Computed values

formula, space group, system, method, result
KTl3Cr2V2Cl10F2, P1, -, hybrid DFT (HSE06), computed bandgap 2.85 eV
YGeTe, "P-3m1, #164", treated as non-magnetic, r2SCAN+rVV10, modulus of elasticity in shear 13.2 GPa; Young's modulus E 35 GPa
SnHgAg2Te2S2, "C2, #5", -, r2SCAN+rVV10, modulus of elasticity in shear 13 GPa; Young's modulus E 35 GPa
In2Ti4N5, R-3m, -, DFT (r2SCAN), net magnetization 0.00 μB per atom
ZnRe2N4, Imm2, -, DFT (r2SCAN), atomic volume 12.1 Å³ per atom
Ga3InZn14O20, "P2/m, #10", -, DFT-PBEsol, E_form -1.57 eV atom⁻¹
BaB2C2, "P4/mbm, #127", -, DFT (r2SCAN), atomic volume 13.3 Å³ per atom
Tc2RhO6, "P-31m, #162", -, "r2SCAN, harmonic", "lowest Γ-point optical phonon frequency (r2SCAN, negative if imaginary) 139 1/cm; frequency of the top phonon branch at Γ at the r2SCAN level, ignoring LO-TO splitting 746 1/cm; lowest cell-doubling phonon frequency (r2SCAN, negative if imaginary) 106 1/cm; largest imaginary phonon frequency (r2SCAN, given as negative, 0 if none) 0 1/cm; highest lattice vibrational frequency from the r2SCAN meta-GGA 765 1/cm; r²SCAN mean phonon frequency 421 1/cm"
Y4Si2O7S3, "I4_1/amd, #141", -, "PBEsol, at the ground state's structure", Ce(III) 5d level depth below EC (est.) 0.21 eV
ThLa2, "I4/mmm, #139", -, "r2SCAN+rVV10, from the elastic constants", polycrystalline P-wave velocity VP 2.77 km/s; polycrystalline shear wave velocity vs 1.63 km/s; elastic Debye temperature 164 K
SnOs4Nb4Sb3, "P-43m, #215", neutral vacant Nb site, DFT (r2SCAN), change in net magnetic moment per vacancy 0.00 μB
AlTl2Cl9, "C222_1, #20", -, DFT (r2SCAN), B0 6 GPa